Simulation summary

DFT-PBE gives the (100) surface plane of orthorhombic HfZrN (#31) (thickness t = 6.6 Å) a density of states within about 0.2 eV of the Fermi level of 0.924 states/eV per atom. DFT-PBEsol gives a (100) film of WMoSi4 (about 8 Å thick ({001} on the underlying tetragonal axes), with Al for the outermost Si) a density of states within about 0.2 eV of the Fermi level of 0.718 states/eV per atom. DFT-r2SCAN gives the (100) surface plane of orthorhombic PdNiSi2 (#31) (thickness t = 5.1 Å) (remark: doubtful) a density of states within about 0.2 eV of the Fermi level of 0.349 states/eV per atom. DFT-PBEsol predicts that trigonal InGa2As2Sb (#156) (remark: doubtful) has a density of states within about 0.2 eV of the Fermi level of 0.026 states/eV per atom. DFT-PBE gives the (001) surface plane of marcasite-type nickel diantimonide (thickness t = 9.7 Å) a density of states within about 0.2 eV of the Fermi level of 0.544 states/eV per atom. DFT-PBEsol predicts that the (110) surface of RhPd (P4/mmm) (9.6 Å film) has a density of states within about 0.2 eV of the Fermi level of 1.821 states/eV per atom. DFT-PBE predicts that tetragonal Hf2CN (#123) has a density of states within about 0.2 eV of the Fermi level of 0.212 states/eV per atom and a mean Fermi velocity of 9.270 10⁵ m/s. DFT-PBE gives the (100) surface plane of monoclinic WMo2Ni2 (#12) (thickness t = 11.9 Å) a density of states within about 0.2 eV of the Fermi level of 0.899 states/eV per atom. r²SCAN+SOC predicts that the (11-20) surface of WTi3C4 (R-3m) (7.7 Å film) has a density of states within about 0.2 eV of the Fermi level of 0.337 states/eV per atom. DFT-r2SCAN gives the (110) surface plane of orthorhombic CoNiCu2 (#47) (thickness t = 8.1 Å) a density of states within about 0.2 eV of the Fermi level of 0.711 states/eV per atom, a spin polarisation near the Fermi level of -54.16 % and a largest spin moment on one atom of 1.959 μB. DFT-PBE gives a (100) film of TaTiSi2 (about 7 Å thick (on the ordered crystal's own axes), with Zr for the outermost Ti) a density of states within about 0.2 eV of the Fermi level of 0.629 states/eV per atom. optB86b-vdW gives the (11-20) surface of CoCu (P-6m2) (7.5 Å film) a density of states within about 0.2 eV of the Fermi level of 1.133 states/eV per atom, a spin polarisation near the Fermi level of -74.31 % and a largest spin moment on one atom of 1.801 μB.